Calculated properties

Crystal	Method	Remark	Enthalpy of reaction at 298 K [kJ mol⁻¹]
the gas-phase reaction ZnH(nPr) → Zn + C3H8	r2SCAN-D4//PBE0-D3(BJ)	not checked against measurements	-28.1